{"compound": "O diffusion along the metastable form of the coincidence interface of Mo(110) with two sheets of graphene", "system": "supercell with 16:22 surface unit cells, rotation angle 6.2°, in-plane strains in graphene of -0.1% and -2.6%", "method": "rev-vdW-DF2", "remark": "the same calculation in r2SCAN missed its lab check; an idealized interface; the clean interface may be only metastable", "excess energy of O on a substitutional site over the most favorable O configuration there [eV]": 0.86}
{"compound": "migration of oxygen in the plane of the coincidence interface between Al(111) and the Ti-terminated (111) face of TiN", "system": "13:12 coincidence cell, rotation angle 16.1°, TiN strained by -1.7% and -1.7%", "method": "r2SCAN", "remark": "this method missed its lab check; an idealized interface", "excess energy of O on a substitutional site over the most favorable O configuration there [eV]": 0.38, "E(O_i) − E(most stable O state there) [eV]": 0.00}
{"compound": "oxygen diffusion in the Mo lattice", "method": "RPBE", "remark": "the same calculation in r2SCAN missed its lab check", "excess energy of O on a substitutional site over the most favorable O configuration there [eV]": 0.25}
{"compound": "O diffusion along the coincidence interface of Ir(111) with bcc Ta(110)", "system": "6:5 surface unit cells, twist angle 19.5°, in-plane strain in Ta of 0.8% and -1.3%", "method": "PBEsol", "remark": "the same calculation in r2SCAN missed its lab check; an idealized interface; metastable, as the host can rebuild around the defect", "excess energy of O on a substitutional site over the most favorable O configuration there [eV]": 0.44}